At the r²SCAN+rVV10 level, the tetragonal polymorph of ZrO2 (P42/nmc) with 6.25% of its cation sites taken by Lu and 6.25% by Ta (fully relaxed, single Zr28Lu2Ta2O64 SQS) (remark: not checked against measurements) shows a shortest edge of the pseudocubic cell of 5.083 Å, a middle edge of the pseudocubic cell of 5.091 Å and a longest edge of the pseudocubic cell of 5.202 Å.